Simulation summary

| Formula | System | Theory | Remark | σ_peak (O K-edge absorption, 1st of 3 peaks) [Mb] | X-ray absorption cross-section σ at the 2nd of 3 O K-edge peaks [Mb] | Absolute height of the 3rd of 3 oxygen K-edge absorption peaks [Mb] |
|---|---|---|---|---|---|---|
| low-density non-crystalline InGaZnO4 (mass density 5.24 g/cm³) | O atom (neighbours Ga at 1.83 Å (which has 4 O), In at 2.05 Å (5 O), In at 2.18 Å (6 O)), quenched structure 4, no defects, broadening of 1 eV, energy axis shifted so the ZnO peak matches experiment | LAK with a full core hole on r2SCAN geometries | not checked against measurements; a learned potential made the glass | 1.07 | 0.74 | 0.34 |